## trigonal Ti2Nb4CN5 [P3m1, trigonal]
PET-OMat-S (machine-learned potential) results
elastic constant C44: 119.2 GPa
Poisson's ratio (Hill average): 0.256
longitudinal speed of sound in a polycrystal: 8.405 km/s
transverse speed of sound in a polycrystal: 4.814 km/s
elastic Debye temperature: 719.6 K

## tetragonal ordered In0.6Al0.4P [I-4m2, tetragonal], (001) plane strained biaxially by -2%
DFT (r2SCAN) results
lattice constant a: 3.969 Å
lattice constant c: 29.30 Å
density: 3.982 g/cm³
mean distance to the nearest neighbour: 2.451 Å
shortest distance from In to its first shell of neighbours: 2.519 Å
longest distance from In to its first shell of neighbours: 2.530 Å

## hcp Hf [P6_3/mmc, hexagonal], (10-10) plane strained biaxially by -0.5%
DFT (r2SCAN) results
computed band gap: 0.00 eV
expt.: unstrained Hf (hcp, P63/mmc): band gap = 0 eV (a metal, no gap)

## α′-Ag3In [Pm-3m, cubic], [111] axis strained uniaxially by -0.5%
BEEF-vdW results
remark: doubtful: the k-mesh, or the interpolation on it, may be too coarse; without LO-TO splitting
highest zone-center phonon frequency: 135 cm⁻¹